Relaxed structures from a DFT study of the reaction N-AlMe(NH2)* + NH3 → N-Al(NH2)2* + CH4 (co-reactant's ligand exchange; following N-H* + AlMe3 → N-AlMe2* + CH4 and then N-AlMe2* + NH3 → N-AlMe(NH2)* + CH4; the grafted Al is bonded to one N and two NH2 of the surface) on β-Si3N4(0001) with 6.0 NH2 and 6.0 NH per nm²

They can include metastable forms, forms that only their symmetry keeps from distorting, and reference structures, such as a clean host or a free molecule. Many lattices were held, and may come from another functional. Learned potentials proposed many of the starting structures, and made any amorphous part.

A slab (1 Al, 1 C, 52 H, 71 N and 45 Si atoms), relaxed in r2SCAN+rVV10 with the first 60 atoms held:
170
Lattice="13.1581 0 0 -6.5791 11.3953 0 0 0 25" pbc="T T F"
H 10.907 0.976 6
H 6.859 1.361 6
H 1.971 1.461 6
H 4.328 4.775 6
H 0.28 5.159 6
H 8.55 5.26 6
H -2.251 8.573 6
H 6.859 8.958 6
H 1.971 9.058 6
H 4.546 1.866 6.36
H -0.657 2.727 6.36
H 9.268 3.005 6.359
H -2.033 5.664 6.36
H 5.922 6.525 6.36
H 2.69 6.803 6.359
H 4.546 9.463 6.36
H -0.657 10.323 6.36
H -3.89 10.602 6.359
N 8.772 0 7.197
Si 10.487 0.212 7.197
Si 7.731 1.378 7.197
Si 1.52 2.207 7.197
N -0.203 2.392 7.197
N 4.609 2.426 7.197
N 8.752 2.779 7.197
N 2.193 3.798 7.197
Si 3.908 4.011 7.197
Si 1.152 5.177 7.197
Si 8.099 6.006 7.197
N -1.97 6.225 7.197
N 6.376 6.19 7.197
N 2.173 6.577 7.197
N -4.386 7.597 7.197
Si -2.672 7.809 7.197
Si 7.731 8.975 7.197
Si 1.52 9.804 7.197
N -0.203 9.989 7.197
N 4.609 10.023 7.197
N -4.406 10.375 7.197
N 4.386 0 8.649
N 10.985 1.02 8.649
N 1.97 1.372 8.649
N 6.782 1.406 8.649
Si 5.059 1.591 8.649
Si -1.152 2.42 8.649
Si 9.251 3.586 8.649
N -2.193 3.798 8.649
N 4.406 4.818 8.649
N 0.203 5.205 8.649
N 8.549 5.171 8.649
Si -1.52 5.39 8.649
Si 5.427 6.218 8.649
Si 2.672 7.384 8.649
N 4.386 7.597 8.649
N -2.173 8.617 8.649
N 1.97 8.969 8.649
N 6.782 9.003 8.649
Si 5.059 9.188 8.649
Si -1.152 10.017 8.649
Si -3.908 11.183 8.649
N 8.775 0.003 10.123
Si 10.499 0.198 10.097
Si 7.744 1.394 10.097
Si 1.509 2.208 10.1
N -0.214 2.4 10.088
N 4.612 2.406 10.09
N 8.757 2.801 10.097
N 2.193 3.799 10.126
Si 3.914 3.997 10.107
Si 1.159 5.187 10.102
Si 8.085 6.011 10.102
N -1.96 6.215 10.096
N 6.361 6.19 10.096
N 2.182 6.588 10.092
N -4.39 7.604 10.141
Si -2.667 7.798 10.104
Si 7.726 8.991 10.108
Si 1.511 9.809 10.091
N -0.215 9.979 10.096
N 4.614 10.006 10.106
N -4.403 10.388 10.096
N 10.997 1.014 11.535
N 6.794 1.412 11.547
Si 5.074 1.559 11.534
Si -1.157 2.416 11.547
Si 2.68 7.397 11.541
N 1.969 8.975 11.54
N 1.96 1.374 11.55
Si 9.25 3.618 11.556
N -2.187 3.808 11.645
N 4.416 4.785 11.565
N 0.226 5.241 11.564
N 8.537 5.193 11.562
Si -1.497 5.395 11.562
Si 5.411 6.199 11.552
N 4.388 7.596 11.637
N -2.167 8.591 11.567
N 6.78 9.027 11.566
Si 5.049 9.207 11.606
Si -1.149 9.986 11.563
Si -3.911 11.195 11.556
N -2.186 11.367 11.642
N -0.135 2.442 12.918
N 4.56 2.389 12.915
N 8.75 2.756 12.941
N 6.419 6.228 12.927
N -2.026 6.252 12.947
N 2.206 6.531 12.945
N -0.123 10 12.947
N -4.412 10.328 12.946
Si 10.507 0.227 12.999
Si 7.728 1.391 13.002
Si 1.556 2.222 13.011
Si 3.936 3.967 13.039
Si 1.173 5.164 13.018
Si 8.103 6.014 13.029
Si -2.692 7.823 13.028
Si 7.712 8.97 13.012
Si 1.584 9.852 12.972
N 4.527 10.026 13.007
N 8.787 0.039 13.15
N 2.218 3.808 13.154
N 8.754 7.608 13.209
H 4.132 1.764 13.598
H 9.542 2.639 13.583
H -0.468 3.13 13.595
H -2.441 5.611 13.625
H 2.972 6.545 13.623
H -3.651 10.278 13.624
H -0.462 10.69 13.619
H 5.922 6.612 13.726
N 10.907 1.243 14.342
H 1.898 8.029 14.348
N 6.747 1.332 14.441
N 2.122 1.409 14.421
H 11.888 1.471 14.444
N 0.174 5.095 14.424
N 8.655 5.187 14.438
N -2.234 8.729 14.433
N 2.182 9.009 14.414
H 6.025 2.044 14.49
H 8.414 4.212 14.547
N 4.54 4.528 14.537
H 5.555 4.476 14.547
N 6.693 9.076 14.466
H 1.831 0.465 14.619
H -0.503 5.833 14.565
H -1.243 8.898 14.553
Al 4.255 9.153 14.657
H 6.601 10.057 14.724
H 4.315 5.489 14.809
H 10.539 0.902 15.219
N 4.344 7.365 15.182
H 7.159 8.619 15.246
H 1.685 9.407 15.227
H 7.34 1.396 15.264
H 2.219 1.977 15.251
H 0.659 4.855 15.278
H 8.607 5.699 15.307
H -2.654 8.383 15.287
H 5.187 7.166 15.715
H 3.588 7.178 15.84
H -0.168 10.942 15.899
C 4.355 10.251 16.327
H 5.207 10.936 16.426
N 0.244 10.224 16.495
H 3.452 10.85 16.516
H -0.521 9.687 16.889
H 4.422 9.554 17.174
H 0.687 10.706 17.271

A slab (1 Al, 48 H, 71 N and 45 Si atoms), relaxed in r2SCAN+rVV10 with the first 60 atoms held:
165
Lattice="13.1581 0 0 -6.5791 11.3953 0 0 0 25" pbc="T T F"
H 10.907 0.976 6
H 6.859 1.361 6
H 1.971 1.461 6
H 4.328 4.775 6
H 0.28 5.159 6
H 8.55 5.26 6
H -2.251 8.573 6
H 6.859 8.958 6
H 1.971 9.058 6
H 4.546 1.866 6.36
H -0.657 2.727 6.36
H 9.268 3.005 6.359
H -2.033 5.664 6.36
H 5.922 6.525 6.36
H 2.69 6.803 6.359
H 4.546 9.463 6.36
H -0.657 10.323 6.36
H -3.89 10.602 6.359
N 8.772 0 7.197
Si 10.487 0.212 7.197
Si 7.731 1.378 7.197
Si 1.52 2.207 7.197
N -0.203 2.392 7.197
N 4.609 2.426 7.197
N 8.752 2.779 7.197
N 2.193 3.798 7.197
Si 3.908 4.011 7.197
Si 1.152 5.177 7.197
Si 8.099 6.006 7.197
N -1.97 6.225 7.197
N 6.376 6.19 7.197
N 2.173 6.577 7.197
N -4.386 7.597 7.197
Si -2.672 7.809 7.197
Si 7.731 8.975 7.197
Si 1.52 9.804 7.197
N -0.203 9.989 7.197
N 4.609 10.023 7.197
N -4.406 10.375 7.197
N 4.386 0 8.649
N 10.985 1.02 8.649
N 1.97 1.372 8.649
N 6.782 1.406 8.649
Si 5.059 1.591 8.649
Si -1.152 2.42 8.649
Si 9.251 3.586 8.649
N -2.193 3.798 8.649
N 4.406 4.818 8.649
N 0.203 5.205 8.649
N 8.549 5.171 8.649
Si -1.52 5.39 8.649
Si 5.427 6.218 8.649
Si 2.672 7.384 8.649
N 4.386 7.597 8.649
N -2.173 8.617 8.649
N 1.97 8.969 8.649
N 6.782 9.003 8.649
Si 5.059 9.188 8.649
Si -1.152 10.017 8.649
Si -3.908 11.183 8.649
N 8.772 0 10.117
Si 10.493 0.2 10.094
Si 7.744 1.393 10.097
Si 1.506 2.207 10.099
N -0.216 2.401 10.09
N 4.614 2.408 10.092
N 8.753 2.803 10.097
N 2.192 3.797 10.133
Si 3.913 3.997 10.103
Si 1.155 5.187 10.102
Si 8.083 6.007 10.106
N -1.965 6.214 10.094
N 6.357 6.19 10.101
N 2.183 6.585 10.091
N -4.389 7.6 10.139
Si -2.667 7.799 10.104
Si 7.731 8.987 10.104
Si 1.512 9.806 10.094
N -0.214 9.971 10.098
N 4.614 10.01 10.1
N -4.396 10.384 10.092
N 10.979 1.024 11.527
N 1.958 1.363 11.548
N 6.799 1.41 11.545
Si 5.084 1.561 11.536
Si -1.171 2.417 11.544
Si 2.68 7.394 11.545
N 1.976 8.969 11.54
Si -3.891 11.193 11.544
Si 9.236 3.613 11.563
N -2.199 3.808 11.645
N 4.407 4.795 11.566
N 0.21 5.233 11.557
N 8.521 5.19 11.57
Si -1.513 5.392 11.559
Si 5.414 6.209 11.566
N 4.388 7.602 11.645
N -2.169 8.588 11.57
N 6.785 9.024 11.562
Si 5.053 9.215 11.595
Si -1.136 9.977 11.573
N -2.17 11.367 11.642
N -0.156 2.424 12.92
N 4.552 2.404 12.909
N 8.736 2.748 12.946
N -2.045 6.247 12.945
N 2.188 6.519 12.938
N -4.377 10.326 12.933
Si 10.506 0.234 12.996
Si 7.729 1.371 13.006
Si 1.533 2.201 13.004
Si 3.896 3.969 13.003
Si 1.148 5.157 13.012
Si 8.076 6.01 13.039
N 6.39 6.217 12.962
Si -2.707 7.818 13.028
Si 7.724 8.989 13.001
Si 1.605 9.826 12.988
N -0.109 9.972 12.963
N 4.573 10.058 12.985
N 8.789 0.022 13.138
N 2.187 3.789 13.157
N 8.734 7.609 13.212
H 4.149 1.775 13.603
H 9.518 2.643 13.602
H -0.484 3.114 13.598
H -2.475 5.606 13.615
H 2.969 6.431 13.585
H -3.597 10.231 13.588
H -0.432 10.685 13.624
H 5.909 6.687 13.755
N 10.873 1.231 14.361
N 6.727 1.261 14.414
N 2.104 1.384 14.417
N 0.145 5.089 14.416
N 8.654 5.188 14.443
N -2.262 8.736 14.425
N 2.288 9.009 14.409
H 1.907 0.399 14.515
H 11.847 1.471 14.488
N 4.339 4.713 14.49
H -0.541 5.824 14.53
H 1.957 8.053 14.514
H -1.28 8.951 14.538
N 6.731 9.243 14.47
H 6.053 2.002 14.555
H 8.398 4.215 14.554
H 5.32 4.909 14.647
Al 4.524 9.179 14.635
H 6.839 10.227 14.712
H 10.493 0.809 15.206
H 4.108 6.668 15.153
N 4.748 7.448 15.167
H 7.118 8.711 15.246
H 7.246 1.072 15.263
H 1.989 1.886 15.286
H 3.935 4.24 15.289
H 0.637 4.903 15.279
H 8.578 5.702 15.31
H -2.675 8.415 15.29
H 2.063 9.537 15.251
H 5.332 7.331 15.988
N 4.352 10.263 16.134
H 5.024 10.981 16.373
H 4.195 9.729 16.984

A slab (1 Al, 48 H, 71 N and 45 Si atoms), relaxed in r2SCAN+rVV10 with the first 60 atoms held:
165
Lattice="13.1581 0 0 -6.5791 11.3953 0 0 0 25" pbc="T T F"
H 10.907 0.976 6
H 6.859 1.361 6
H 1.971 1.461 6
H 4.328 4.775 6
H 0.28 5.159 6
H 8.55 5.26 6
H -2.251 8.573 6
H 6.859 8.958 6
H 1.971 9.058 6
H 4.546 1.866 6.36
H -0.657 2.727 6.36
H 9.268 3.005 6.359
H -2.033 5.664 6.36
H 5.922 6.525 6.36
H 2.69 6.803 6.359
H 4.546 9.463 6.36
H -0.657 10.323 6.36
H -3.89 10.602 6.359
N 8.772 0 7.197
Si 10.487 0.212 7.197
Si 7.731 1.378 7.197
Si 1.52 2.207 7.197
N -0.203 2.392 7.197
N 4.609 2.426 7.197
N 8.752 2.779 7.197
N 2.193 3.798 7.197
Si 3.908 4.011 7.197
Si 1.152 5.177 7.197
Si 8.099 6.006 7.197
N -1.97 6.225 7.197
N 6.376 6.19 7.197
N 2.173 6.577 7.197
N -4.386 7.597 7.197
Si -2.672 7.809 7.197
Si 7.731 8.975 7.197
Si 1.52 9.804 7.197
N -0.203 9.989 7.197
N 4.609 10.023 7.197
N -4.406 10.375 7.197
N 4.386 0 8.649
N 10.985 1.02 8.649
N 1.97 1.372 8.649
N 6.782 1.406 8.649
Si 5.059 1.591 8.649
Si -1.152 2.42 8.649
Si 9.251 3.586 8.649
N -2.193 3.798 8.649
N 4.406 4.818 8.649
N 0.203 5.205 8.649
N 8.549 5.171 8.649
Si -1.52 5.39 8.649
Si 5.427 6.218 8.649
Si 2.672 7.384 8.649
N 4.386 7.597 8.649
N -2.173 8.617 8.649
N 1.97 8.969 8.649
N 6.782 9.003 8.649
Si 5.059 9.188 8.649
Si -1.152 10.017 8.649
Si -3.908 11.183 8.649
N 8.775 0.004 10.124
Si 10.499 0.203 10.099
Si 7.743 1.395 10.099
Si 1.509 2.208 10.099
N -0.213 2.403 10.085
N 4.614 2.405 10.092
N 8.758 2.802 10.1
N 2.192 3.799 10.127
Si 3.914 3.996 10.107
Si 1.157 5.187 10.101
Si 8.086 6.009 10.104
N -1.961 6.217 10.095
N 6.362 6.19 10.095
N 2.182 6.586 10.09
N -4.389 7.603 10.141
Si -2.667 7.8 10.105
Si 7.728 8.99 10.105
Si 1.511 9.81 10.089
N -0.216 9.977 10.098
N 4.611 10.008 10.101
N -4.402 10.388 10.097
N 11 1.019 11.536
N 1.959 1.373 11.55
N 6.799 1.41 11.55
Si 5.079 1.558 11.539
Si -1.157 2.424 11.542
Si 2.68 7.396 11.538
N 1.971 8.972 11.535
Si 9.249 3.615 11.563
N -2.188 3.813 11.645
N 4.415 4.786 11.565
N 8.534 5.192 11.566
N 0.224 5.251 11.564
Si -1.501 5.401 11.563
Si 5.41 6.198 11.55
N 4.388 7.593 11.633
N -2.171 8.591 11.57
N 6.775 9.022 11.559
Si 5.044 9.206 11.593
Si -1.148 9.984 11.569
Si -3.912 11.194 11.559
N -2.186 11.365 11.649
N 4.564 2.391 12.916
N -0.126 2.476 12.904
N 8.754 2.747 12.948
N 6.414 6.228 12.927
N -2.037 6.256 12.948
N 2.205 6.539 12.948
N -4.426 10.328 12.95
Si 10.517 0.228 13.006
Si 7.731 1.381 13.012
Si 1.562 2.23 13.006
Si 3.94 3.967 13.04
Si 1.173 5.169 13.016
Si 8.096 6.011 13.033
Si -2.704 7.827 13.032
Si 7.697 8.971 13.007
Si 1.591 9.848 12.964
N -0.118 9.991 12.955
N 4.527 10.021 12.99
N 2.221 3.817 13.15
N 8.794 0.029 13.151
N 8.739 7.611 13.218
H 4.144 1.767 13.605
H 9.529 2.638 13.611
H -0.443 3.186 13.568
H -2.454 5.612 13.622
H 2.976 6.539 13.617
H -3.659 10.263 13.623
H -0.436 10.709 13.612
H 5.9 6.556 13.741
H 11.916 1.556 14.251
N 10.967 1.209 14.352
N 6.736 1.267 14.423
N 2.126 1.417 14.414
N 0.172 5.1 14.418
N 8.646 5.185 14.441
H 1.899 8.028 14.39
N -2.262 8.748 14.425
N 2.217 8.999 14.402
N 4.535 4.524 14.543
H -1.283 8.98 14.535
N 6.65 9.105 14.465
H 1.842 0.468 14.6
H 6.017 1.966 14.555
H 8.413 4.21 14.56
H 5.546 4.426 14.586
H -0.518 5.826 14.555
Al 4.373 9.124 14.627
H 6.624 10.091 14.732
H 4.334 5.489 14.814
H 10.947 0.666 15.216
N 4.409 7.356 15.206
H 7.112 8.623 15.235
H 1.843 9.442 15.239
H 7.262 1.12 15.275
H 2.195 1.979 15.251
H 0.641 4.847 15.277
H 8.635 5.7 15.309
H -2.671 8.433 15.294
H 5.242 7.125 15.742
H 3.642 7.183 15.854
N 4.389 10.242 16.112
H 3.531 10.673 16.44
H 4.82 9.843 16.939

A slab (1 Al, 48 H, 71 N and 45 Si atoms), relaxed in r2SCAN+rVV10 with the first 60 atoms held:
165
Lattice="13.1581 0 0 -6.5791 11.3953 0 0 0 25" pbc="T T F"
H 10.907 0.976 6
H 6.859 1.361 6
H 1.971 1.461 6
H 4.328 4.775 6
H 0.28 5.159 6
H 8.55 5.26 6
H -2.251 8.573 6
H 6.859 8.958 6
H 1.971 9.058 6
H 4.546 1.866 6.36
H -0.657 2.727 6.36
H 9.268 3.005 6.359
H -2.033 5.664 6.36
H 5.922 6.525 6.36
H 2.69 6.803 6.359
H 4.546 9.463 6.36
H -0.657 10.323 6.36
H -3.89 10.602 6.359
N 8.772 0 7.197
Si 10.487 0.212 7.197
Si 7.731 1.378 7.197
Si 1.52 2.207 7.197
N -0.203 2.392 7.197
N 4.609 2.426 7.197
N 8.752 2.779 7.197
N 2.193 3.798 7.197
Si 3.908 4.011 7.197
Si 1.152 5.177 7.197
Si 8.099 6.006 7.197
N -1.97 6.225 7.197
N 6.376 6.19 7.197
N 2.173 6.577 7.197
N -4.386 7.597 7.197
Si -2.672 7.809 7.197
Si 7.731 8.975 7.197
Si 1.52 9.804 7.197
N -0.203 9.989 7.197
N 4.609 10.023 7.197
N -4.406 10.375 7.197
N 4.386 0 8.649
N 10.985 1.02 8.649
N 1.97 1.372 8.649
N 6.782 1.406 8.649
Si 5.059 1.591 8.649
Si -1.152 2.42 8.649
Si 9.251 3.586 8.649
N -2.193 3.798 8.649
N 4.406 4.818 8.649
N 0.203 5.205 8.649
N 8.549 5.171 8.649
Si -1.52 5.39 8.649
Si 5.427 6.218 8.649
Si 2.672 7.384 8.649
N 4.386 7.597 8.649
N -2.173 8.617 8.649
N 1.97 8.969 8.649
N 6.782 9.003 8.649
Si 5.059 9.188 8.649
Si -1.152 10.017 8.649
Si -3.908 11.183 8.649
N 8.773 0.003 10.119
Si 10.495 0.202 10.095
Si 7.742 1.393 10.097
Si 1.508 2.207 10.101
N -0.214 2.401 10.089
N 4.611 2.405 10.092
N 8.757 2.8 10.096
N 2.192 3.798 10.125
Si 3.913 3.997 10.107
Si 1.158 5.186 10.102
Si 8.086 6.01 10.102
N -1.96 6.214 10.097
N 6.361 6.192 10.097
N 2.183 6.588 10.094
N -4.387 7.602 10.136
Si -2.665 7.798 10.104
Si 7.731 8.988 10.1
Si 1.51 9.81 10.091
N -0.217 9.977 10.099
N 4.613 10.01 10.102
N -4.401 10.388 10.098
N 10.989 1.021 11.529
N 6.793 1.408 11.544
Si 5.075 1.56 11.539
Si -1.159 2.417 11.548
Si 2.678 7.398 11.546
N 1.976 8.978 11.538
N 1.958 1.372 11.553
Si 9.247 3.613 11.557
N -2.19 3.808 11.648
N 4.408 4.792 11.564
N 0.224 5.239 11.563
N 8.537 5.191 11.559
Si -1.499 5.393 11.562
Si 5.408 6.202 11.553
N 4.388 7.601 11.647
N -2.168 8.59 11.568
N 6.779 9.013 11.551
Si 5.051 9.212 11.594
Si -1.147 9.985 11.57
Si -3.915 11.193 11.562
N -2.189 11.366 11.654
N -0.142 2.432 12.922
N 4.566 2.402 12.916
N 8.735 2.756 12.941
N 6.419 6.225 12.928
N -2.023 6.251 12.949
Si 10.506 0.234 12.995
Si 7.723 1.382 13.004
Si 1.552 2.223 13.013
Si 3.928 3.973 13.037
Si 1.166 5.168 13.02
Si 8.103 6.004 13.028
N 2.189 6.544 12.951
Si -2.691 7.82 13.028
Si 7.709 8.951 12.989
Si 1.59 9.846 12.972
N -0.12 9.986 12.956
N 4.564 10.049 12.993
N -4.432 10.324 12.953
N 8.789 0.034 13.134
N 2.211 3.811 13.149
N 8.754 7.599 13.2
H 4.157 1.775 13.608
H 9.518 2.647 13.595
H -0.477 3.116 13.602
H -2.435 5.609 13.627
H 2.935 6.579 13.646
H -3.661 10.252 13.621
H -0.441 10.699 13.617
H 5.908 6.545 13.746
N 10.875 1.241 14.353
N 6.735 1.262 14.419
N 2.122 1.418 14.423
N 0.171 5.092 14.428
N 8.65 5.183 14.44
N -2.261 8.741 14.426
N 2.238 9.039 14.415
N 6.665 9.037 14.449
H 11.849 1.472 14.497
N 4.518 4.54 14.54
H 1.865 8.097 14.513
H -1.283 8.969 14.548
H 1.867 0.465 14.623
H 6.032 1.973 14.575
H 8.405 4.21 14.562
H 5.53 4.457 14.582
H -0.504 5.828 14.58
Al 4.441 9.147 14.627
H 4.301 5.499 14.819
H 6.723 9.993 14.802
H 10.458 0.87 15.201
H 2.261 1.983 15.248
N 4.376 7.393 15.247
H 7.077 8.459 15.18
H 1.994 9.586 15.24
H 7.254 1.068 15.266
H 0.653 4.832 15.279
H 8.634 5.701 15.306
H -2.68 8.423 15.29
H 5.172 7.131 15.824
H 3.567 7.221 15.84
N 4.395 10.239 16.121
H 4.993 11.042 16.261
H 4.374 9.736 17.002
